With TASK, we obtain for Ca2SnS4 in I-42m, no. 121 a calculated TASK band gap indirectness (E_dir − E_g) of 0.16 eV.